First-principles data

CH3CH(CH2)NCHCHNCH(CH3)CH3 on Ni-terminated δ-Ni2Si(100), indexed with b < a < c; optB88-vdW//rev-vdW-DF2 (remark: the same calculation in rev-vdW-DF2 missed its lab check); formation energy w.r.t. CH4(g) + NH3(g) + H2(g): 6.51 eV
stack of Al2O3 on As-terminated In0.5Ga0.5As(001), interface 2, the lower As-terminated (001) face of In0.5Ga0.5As against Al2O3; DFT-r2SCAN (remark: one small model of the interface; the alloy is an ordered stand-in; the same calculation in HSE06 missed its lab check); ΔE_v (In0.5Ga0.5As VBM − a-Al2O3 VBM): 2.95 eV; conduction band offset, E_C(a-Al2O3) − E_C(In0.5Ga0.5As): 1.23 eV
aqueous cleavage of the Sn-O bond of Sn(OH)3-OIn(OH)2(H2O) (a cluster model of an oxide of In, Ga, Zn or Sn, such as IGZO or ITO) by OH⁻, hydrolysis in 1 M etchant with 3 extra explicit solvent waters; ωB97M-V/SMD//B3LYP-D4 (remark: this method missed its lab check; the metal has fewer neighbors than in many solids, so may react far more easily than its film; the metal may hold too few waters; ωB97M-V's barriers on metals are below measured ones; forms with a further bridge, which can be much lower, were left out); ΔG‡(25 °C, largest rise from reactants or any earlier minimum): 39.9 kJ/mol; log10 of the pseudo-first-order Eyring rate constant per bond in s⁻¹ at 25 °C and 1 mol/L etchant: 5.8
a-In–Ga–Zn–O with cation ratio In:Ga:Zn = 5:1:3, O atom (of a hydroxyl; neighbours Zn at 2.09 Å (which has 4 O), Zn at 2.10 Å (4 O), In at 2.21 Å (5 O); H at 0.983 Å; 0.98 Å from the defect) at an O vacancy holding two H (charge +2; as one H on metal and a hydroxyl; the missing O was bonded to 3 In and 1 Ga; nearest metals Ga at 1.8 Å, In at 2.3 Å, In at 2.3 Å, In at 2.3 Å and In at 3.5 Å); DFT-r2SCAN (remark: such values missed their lab check; a learned potential made the glass); C_Q(¹⁷O): -5.21 MHz; asymmetry parameter η of the electric field gradient tensor: 0.73
Mg-doped monoclinic ZrO2 (P21/c) with Mg on 3.12% of cation sites and charge-compensating vacancies on 1.56% of O sites, σ = 0, single SQS configuration, Zr31MgO63; DFT-HSE06 (remark: not checked against measurements); calculated band gap E_g (counting any defect levels): 5.2 eV
Sr + Mo system (two neutral atoms in free space), head-on impact, CM-frame energies, lowest electronic state obtained; scalar-relativistic ωB97M-V (remark: not checked against measurements); classical turning point at 1 eV: 2.415 Å; classical turning point at 3 eV: 1.986 Å; classical turning point at 10 eV: 1.682 Å; classical turning point at 30 eV: 1.437 Å; classical turning point at 100 eV: 1.157 Å; classical turning point at 300 eV: 0.909 Å
Si dangling bond with two Si and one O back bonds near the interface of Si(001) with a ZrO2/SiO2 stack, interface 1 (SiO2 on the upper Si(001) face), 0.6 Å into the Si; TASK (remark: one site in one model; the same calculation in HSE06 failed its lab check); disproportionation energy U_eff for 2 D^q → D^(q+1) + D^(q−1), q = 0: 1.09 eV
zincblende gallium(III) phosphide in F-43m, P_i center, most stable geometry for each charge state; DFT-r2SCAN (remark: not checked against measurements); P_min (q = 0), lowest principal value of the elastic dipole tensor P_ij (P > 0 for expansion): 5.4 eV; middle principal value of the elastic dipole tensor P_ij at q = 0 (positive = expands the crystal): 9.5 eV; largest eigenvalue of the defect force-dipole tensor at charge 0 (positive when the defect expands the lattice): 21.8 eV
*CH3CH2CH2CH → *CH3CH2CH2C + *H on Mo3Si(110) (Si-terminated); harmonic transition-state theory on optB88-vdW//rev-vdW-DF2 (remark: the same calculation in rev-vdW-DF2 missed its lab check on barriers); base-10 logarithm of the forward reaction rate constant in s⁻¹ at 200 °C: 9.9; base-10 logarithm of the forward reaction rate constant in s⁻¹ at 300 °C: 10.5; base-10 logarithm of the forward reaction rate constant in s⁻¹ at 400 °C: 10.9; log10 of the site-normalized backward rate constant in s⁻¹ at unit coverages, 300 °C: 11.9
In solute at the Σ13 (320)/[001] symmetrical tilt grain boundary of fcc Cu, A = 0.69 nm² per solute; DFT-PBEsol (remark: only its sign in r2SCAN was checked against measurements); Rice-Wang change in cleavage work per impurity atom (negative when embrittling), impurity left in place on cleavage: -0.33 eV
2H-MoSe2 in P63/mmc, Cr on Mo's site; DD-RSH-CAM (remark: this method missed its lab check); most positive thermodynamically stable charge state: 0.00 e; minimum stable charge state: -1 e
a-In–Ga–Zn–O with cation ratio In:Ga:Zn = 1:3:2, O atom (bonded to 1 In, 1 Ga and 2 Zn; 3.32 Å from the defect) at interstitial H (charge +1; as a hydroxyl; nearest metals Zn at 2.2 Å, Zn at 2.4 Å, Ga at 2.4 Å, Zn at 2.5 Å and Zn at 2.5 Å); DFT-r2SCAN (remark: such values missed their lab check; a learned potential made the glass); C_Q(¹⁷O): -3.21 MHz; asymmetry parameter η of the electric field gradient tensor: 0.67
perovskite polymorph of SrHfO3, (001) thin film at a biaxial misfit strain of +1%, Pnma symmetry, a ≤ b in pseudocubic notation, single-domain state at 0 K, mechanically clamped; r2SCAN+rVV10 with PBEsol's Born charges and ε∞ (remark: not checked against measurements); through-thickness large-signal dielectric constant κ for a ±1 MV/cm field swing: 26.7; field-induced polarization perpendicular to the film at 1 MV/cm: 2.28 μC/cm²; energy-storage density W at 1 MV/cm normal to the film: 1.14 J/cm³
gas-phase reaction ZrH2 → ZrH + H; PBE0-D3(BJ) (remark: a ground state's spin is unsure); initial-state Zr-H bond length for the ligand that is lost: 1.859 Å; total WMBO to the leaving ligand: 0.89; relaxed force constant of the bond that breaks: 153 N/m; Bader charge of the leaving ligand in the reactant: -0.57 e; electronic dissociation energy to unrelaxed fragments: 291 kJ/mol
formation of CHC* and H* from C2H2* on the Al/Ni-terminated NiAl(110) slab with I preadsorbed at an areal density of 3.2 nm⁻², A = 0.94 nm²; r2SCAN+rVV10//rev-vdW-DF2 (remark: not checked against measurements); reaction energy E_rxn, non-interacting separate adsorbates: 0.46 eV
Ag_6 on Ru(0001)-(2×2)-O (0.25 ML, hcp sites), not reacted with the substrate; DFT-PBEsol (remark: the same calculation in r2SCAN+rVV10 missed its lab check; a larger cell may hold a lower, longer shape); energy of the heaped or upright form less the flat-lying form: 0.20 eV
Al(N(CH3)2)2Cp adsorbed on Al/Rh-terminated RhAl(110); rev-vdW-DF2 (remark: this method missed its lab check; some starts fell apart, so it may be short-lived); formation energy E_f with respect to Al(N(CH3)2)2Cp(g): -2.91 eV; formation energy w.r.t. Al(s) + CH4(g) + NH3(g) + H2(g): 6.32 eV
gas-phase dissociation AsCl2(OEt) → AsCl(OEt) + Cl; r2SCAN-D4//ωB97X-D3(BJ) (remark: not checked against measurements); bond cleavage energy at 0 K: 3.42 eV
gaseous NbCl4(AsH3), name: (arsine)tetrachloroniobium; ωB97M-V//ωB97X-D3(BJ) (remark: not checked against measurements); adiabatic electron affinity (EA_a): 2.67 eV
amorphous In-Ga-Zn oxide (In:Ga:Zn = 1:4:1), Ga atom (bonded to 4 O; 3.13 Å from the defect) at an O vacancy holding one H (charge +1; as H on metal; the missing O was bonded to 1 In and 2 Ga; nearest metals Zn at 2.0 Å, In at 2.3 Å, Ga at 2.7 Å, Ga at 3.1 Å and Ga at 3.4 Å); DFT-r2SCAN (remark: such values missed their lab check; a learned potential made the glass; includes a lasting rearrangement of the glass); nuclear quadrupole coupling constant C_Q of ⁷¹Ga: 13.4 MHz; asymmetry parameter η of the electric field gradient tensor: 0.51
O vacancy with added N near the amorphous Al2O3/amorphous InGaZnO4 interface, 1.2 Å into the a-Al2O3 from interface 1; TASK (remark: one site in one model; one charge is only metastable; the glass itself may hold the carrier; includes a wider rearrangement of the stack; the same calculation in HSE06 missed its lab check); ε(+1/0) − E_VBM, a-InGaZnO4: -0.33 eV
C15 Al2Sc, r²SCAN geometry; HSE06 + Boltzmann transport with a constant mean free path (remark: the same calculation in r2SCAN missed its lab check); ordinary low-field Hall coefficient R_H at 295 K (negative for electrons): 3.01 ×10⁻¹⁰ m³/C
monoclinic (P21/c) ZrO2 with Y on 6.25% of the cation sites and Ta on 6.25% of the cation sites, clamped to the polar phase's (001) plane at +2% biaxial strain, in its own lowest orientation, one quasi-random Zr28Y2Ta2O64 cell; r2SCAN+rVV10; effective number of nearest neighbors of Y: 6.7; average first-shell bond length of Y: 2.252 Å; effective number of nearest neighbors of Zr: 6.6; average first-shell bond length of Zr: 2.139 Å; effective number of nearest neighbors of Ta: 6.5; average first-shell bond length of Ta: 2.041 Å
[MoO2(HPO4)(OH)(H2O)2]− in water, octahedral, singlet, ligand bound by 1 phosphoryl O, protonated at phosphoryl O; ligand, in any protonation state: phosphate; B3LYP-D4/C-PCM with 12 explicit outer waters; mean Mo–O_phosphoryl distance: 1.962 Å; mean Mo–oxo bond distance: 1.714 Å; ⟨r(Mo–O_OH)⟩: 1.890 Å; average Mo–OH₂ bond length: 2.357 Å; n_HB donated to outer-shell waters: 4; number of H-bonds accepted by the solute from the outer waters: 9
the reaction cyclo[C(CH2CH3)CH2CH2CHCHCH]* → cyclo[C(CH2CH3)CH2CHCHCHCH]* + H* on Mo(321); RPBE//rev-vdW-DF2 (remark: not checked against measurements); reaction energy E_rxn, non-interacting separate adsorbates: -0.54 eV
wolfram in Im-3m, substrate-free layer, 0.22 nm thick, parallel to the (110) plane, 1 monolayer; PBEsol + non-self-consistent spin-orbit coupling on rescaled r2SCAN geometries; g(E_F), electronic density of states per atom at the Fermi level: 1.77 states/(eV atom)
Mg/Ti co-substituted wurtzite GaN with cation-site fractions of 8.33% Mg and 8.33% Ti, σ = 0, single SQS configuration, Ga40Mg4Ti4N48; DFT-PBEsol (remark: the same calculation in r2SCAN+rVV10 missed its lab check); ε∞ (E ⊥ c): 6.11; optical dielectric constant along the c-axis: 6.40
metal-ferroelectric-metal stack of (001)-oriented Pca2_1 HfO2 and Si-terminated CoSi2(001) at zero bias, idealized single-domain stack with sharp interfaces, film of 8 cation planes, its in-plane lattice imposed on CoSi2 (CaF2 prototype), polarization taken as the change from cubic fluorite; r2SCAN+rVV10 (remark: not checked against measurements; the electrode is strained by up to 5.6%); zero-field surface-normal polarization of the local structure at mid-thickness (cubic fluorite taken as P = 0): 54.8 μC/cm²; D (mid-film): 54.6 μC/cm²; relative change in out-of-plane lattice spacing from bulk to film center at the same in-plane lattice: 0.0 %
gaseous Ir(CO)(PH3), name: carbonyl(phosphine)iridium; PBE0-D3(BJ)//ωB97X-D3(BJ) (remark: not checked against measurements; includes a large, rough spin-orbit shift); adiabatic ionization energy (AIE): 7.60 eV; electron affinity (vertical): 0.71 eV; adiabatic electron affinity (EA_a): 1.20 eV
the reaction Al(CH3CH(CH2)CH3)3Br* → Al(CH3CH(CH2)CH3)2Br* + CH3CH(CH2)CH3* on Al/Sc-terminated Al3Sc(111); rev-vdW-DF2; breaking Al-C bond distance at the TS: 2.29 Å; abs(ν_imag) at the TS, rigid slab: 342 cm⁻¹; Q_ads^TS (Bader, net): -0.85 e; E_ZPE(TS) − E_ZPE(IS): 0.01 eV
Ti2Cd in I4/mmm; RPBE + Boltzmann transport with electron-phonon scattering (remark: the same calculation in r2SCAN missed its lab check); a-axis phonon-limited resistivity at 295 K: 39.9 uOhm cm; electron-phonon resistivity at 295 K along [001]: 45.1 uOhm cm; phonon-limited ρ (295 K, from direction-averaged σ): 41.5 uOhm cm; phonon-limited electron mean free path at 295 K, calculated as ρλ divided by the phonon-limited resistivity: 5.35 nm
perovskite SrTiO3 with 6 Sn for Ti in 8 formula units, one quasi-random cell, stress-free, space group P21, pseudocubic axes a ≤ b ≤ c; r2SCAN+rVV10 (remark: not checked against measurements; omits the quantum motion that keeps real SrTiO3 non-polar; includes local shifts around the defects); polar displacement parallel to a averaged over titanium sites: 0.106 Å; mean Ti polar displacement along the b axis: 0.000 Å; mean polar displacement Δ_Ti along c: 0.000 Å; ionic contribution to the polarization based on formal charges: 4.6 μC/cm²